{"formula": "orthorhombic BeSiN2", "sg": "Pna21", "case": "interstitial Mg", "xc": "r²SCAN", "remark": "with one Be atom pushed out of its site", "binding energy of one added Mg atom [eV]": -6.33, "voltage for one added Mg atom [V]": -3.16, "volume that one added Mg atom takes up [Å³]": 15.4}
{"formula": "Ru2Y2O7 pyrochlore", "case": "point defect Mg_i", "xc": "r²SCAN", "remark": "may include the filling of a band", "binding energy of one added Mg atom [eV]": 0.52, "voltage for one added Mg atom [V]": 0.26}